We ran DD-PBE0 on HSE06 geometries on O-site F paired with Sn-site Ga in rutile tin(IV) oxide in No. 136 (charge +1, spin 1/2, about Cs symmetry, nucleus: O with 1 Ga at 2.18 Å and 2 Sn at 2.20 to 2.21 Å, with the most spin) and found that its isotropic ¹⁷O hyperfine constant A<sub>iso</sub> is -52.7 MHz, its uniaxial hyperfine constant b of the oxygen-17 nucleus (A∥ = a + 2b) is -132 MHz, its ¹⁷O quadrupole coupling constant is -13.3 MHz and its net unpaired spin inside the atomic Voronoi polyhedron is 0.901 electrons.